Calculated properties

According to DFT (r2SCAN), rhombohedral SrMgAg2 in R-3m, #166 has an electronic density of states near the Fermi level (within about 0.2 eV) of 0.453 states/eV per atom, a mean Fermi speed of 7.756 10⁵ m/s, an unscreened plasma energy averaged over polarisation directions of 5.886 eV, a free-carrier plasma energy in the ab plane of 6.603 eV, an unscreened plasma frequency along c of 4.092 eV and an orientation-averaged ρλ product of 13.09 10⁻¹⁶ Ω m².
At the GAM level, tetragonal Be2STe in I-42d, #122 (+3.6% biaxial strain in (001), no Poisson relaxation) shows a frequency of the lowest Γ-point optical mode (negative values denote imaginary frequencies) of 119.7 cm^-1, an average high-frequency dielectric constant of 6.357, a directionally averaged long-wavelength refractive index of 2.521 and a signed birefringence (nε − nω) of -0.023.
According to DFT (PBEsol), cubic Ra2ZrTiO6 in Fm-3m, #225 has a polycrystalline shear modulus in the Voigt-Reuss-Hill approximation of 103.3 GPa, a Hill Young's modulus EH of 257.2 GPa, a highest Gamma-point phonon wavenumber of the calculated cell of 734.2 cm^-1, a ν_VRH of 0.245, a speed of sound (longitudinal, polycrystalline) of 6.112 km s⁻¹ and an isotropic aggregate VS of 3.554 km s⁻¹.
According to DFT (PBEsol), tetragonal CdSnSe2 in P4/mmm, #123 has an electronic density of states near the Fermi level (within about 0.2 eV) of 0.190 states/eV per atom and a mean Fermi speed of 7.547 10⁵ m/s.
According to WC, Ru2Rh in R32 has a theoretical band-gap energy of 0.0 eV.
At the DFT (PBEsol) level, orthorhombic AlNb2Mo3 in Cmmm, #65 shows a theoretical band-gap energy of 0.0 eV.
At the DFT (r2SCAN) level, tetragonal Sc2ZrTiCu8 in I4/mmm, #139 (lattice parameters set to Sc2ZrTiAg8 values) shows a magnetization M of 0.1 Bohr magnetons per atom.
According to PET-OMat-S (machine-learned potential), orthorhombic Mn3FeAl6 in Amm2, #38 has a ΔEf of -0.3 eV/atom.
At the hybrid DFT (HSE06) level, Sc2GaN3 in I4/mmm (-1% biaxial strain in the (001) plane) shows a V/N of 11 Å3/atom.
According to DFT (PBEsol), trigonal LiTlGeF6 in P312, #149 has a B0 of 30 GPa.
At the hybrid DFT (HSE06) level, hexagonal WSi2 in P6_222, #180 (ε_[11-20] = +0.8%, uniaxial) shows a theoretical minimum direct energy gap of 1.076 eV.
According to optB86b-vdW, tetragonal CuAg2In in I4/mmm, #139 has an electronic density of states near the Fermi level (within about 0.2 eV) of 0.305 states/eV per atom and a mean Fermi speed of 11.60 10⁵ m/s.